Calculated properties

Crystal	Symmetry	System	Functional	Remark	Bulk modulus [GPa]
HfZn	P4/nmm	-	SevenNet-l3i5 (machine-learned potential)	doubtful: it relaxed to a cell whose proportions differ from the given one's by over 8%	104
Mg2Ga2O2Se3	P-3m1	-	rev-vdW-DF2	-	41
YCo	Cmcm	-	PBEsol	-	78
Ti2V3Rh	R-3m	-	r²SCAN	-	185
Y6Cu2ZnAg3	I4mm	-	PBEsol	-	75
CoPTe	P213	-	r²SCAN	doubtful	116
SrIn2O4	R-3m	-	r2SCAN+D3(BJ)	-	112
BaAu3Cu2	P6/mmm	-	MACE-MPA-0 (machine-learned potential)	-	69
BaHOBr	P63mc	at the lattice parameters of SrHOBr	optB88-vdW	-	58
HgInPSe	R3m	-	PET-OMat-S (machine-learned potential)	-	48
Sr2AuSbO6	C2/m	-	PBEsol	-	116
Pd2Fe3Co2	Imm2	-	MACE-MPA-0 (machine-learned potential)	-	157
Cu2SiS2Te	Imm2	at the lattice parameters of Cu2GeS2Te	r²SCAN	-	63
FePtNi4	Cmmm	-	SevenNet-0 (machine-learned potential)	-	194
RbAgSiBr6	P312	-	r²SCAN	-	14
WTiPt2	Cmmm	-	SevenNet-l3i5 (machine-learned potential)	-	260